Computed values

cubic SrF₂ (111) on a hexagonal WN (101̄0) substrate | r2SCAN+rVV10 (remark: an idealized interface; this method failed its lab check) | inverse interfacial capacitance density in the static limit: -1.2 m²/F | relaxed-ion EOT penalty: -0.4 Å
cubic ZrO₂ (111) (distorted by relaxation) on a cubic Ir (111) substrate | r2SCAN+rVV10 (remark: it rests on a soft mode; an idealized interface; this method failed its lab check) | inverse interfacial capacitance density in the static limit: 0.5 m²/F | relaxed-ion EOT penalty: 0.2 Å